First-principles data

At the r²SCAN+rVV10 level, a neutral C monovacancy in Si$_{2}$CGe (space group P$\bar{4}$m2) ((001) biaxial strain ε = -1% (indexed on the ordered crystal's axes), 32 atoms per cell) shows an electronic density of states near the Fermi level (within about 0.4 eV) of 0.269 states/eV per atom.
At the rev-vdW-DF2 level, a neutral N monovacancy (site 3 of 3) in YSc$_{5}$N$_{6}$ (space group P$\bar{3}$m1) (36-atom supercell) shows an electronic density of states near the Fermi level (within about 0.4 eV) of 0.128 states/eV per atom.